Computed values

Hf6C3N2O (space group P-1), neutral C vacancy (site 2 of 2), 36-atom cell
functional: r²SCAN
mean outward shift of the defect site's first shell of neighbours: 0.081 Å
largest shift of a host atom: 0.102 Å

rhombohedral GaRu4Nb3 (space group R-3m, No. 166), neutral V_Nb center (14-fold site), 32 atoms per supercell
functional: r²SCAN
remark: doubtful: the result may have an error that comes from the set-up or the analysis
mean outward shift of the defect site's first shell of neighbours: -0.026 Å

orthorhombic NaIO3 (space group Pnma, No. 62), neutral V_Na center, 40 atoms per supercell
functional: HSE
mean outward shift of the defect site's first shell of neighbours: 0.182 Å
largest shift of a host atom: 0.428 Å

In2PSb (space group Ima2), neutral Sb vacancy (site 2 of 2), 32-atom cell
functional: r²SCAN
mean outward shift of the defect site's first shell of neighbours: -0.251 Å
largest shift of a host atom: 0.977 Å

tetragonal BiZn3Pd12 (space group P4/mmm, No. 123), neutral Bi_Pd center (site 3 of 5), 32 atoms per supercell
functional: r²SCAN
mean outward shift of the defect site's first shell of neighbours: 0.025 Å
largest shift of a host atom: 0.095 Å

tetragonal Co4Y2Si3P (space group P4mm, No. 99), neutral V_Y center (next to 8 Co, 4 P and 4 Si), 40 atoms per supercell
functional: GGA-PBEsol
mean outward shift of the defect site's first shell of neighbours: -0.017 Å
largest shift of a host atom: 0.063 Å

tetragonal Zr3SiO8 (space group I-42m, No. 121), neutral V_Zr center (4-fold site), 24 atoms per supercell
functional: r²SCAN
mean outward shift of the defect site's first shell of neighbours: -0.032 Å
largest shift of a host atom: 0.317 Å

trigonal Ti2TaSr3O9 (space group P-3m1, No. 164), neutral V_O center (next to 2 Ti), 30 atoms per supercell
functional: r²SCAN
mean outward shift of the defect site's first shell of neighbours: 0.013 Å
largest shift of a host atom: 0.131 Å